DFT results

TASK gives Ca4As6O19 [I23, no. 197] a theoretical band gap of 3.58 eV. r²SCAN+rVV10 gives Zr3TaS8 [R-3m] a net magnetic moment of 0.00 μB/atom. HSE06 predicts that CsEuYF7 [Cm, no. 8] has a theoretical least direct gap of 5.08 eV. r²SCAN+rVV10 gives AuCrSnTe5 [Pm, no. 6] a largest atomic moment of 3.14 μB, a magnetisation of 0.00 T, a size of the spin polarisation at Fermi level of 0.00 % and a lead of parallel spins over the best other order of -41 meV per magnetic atom.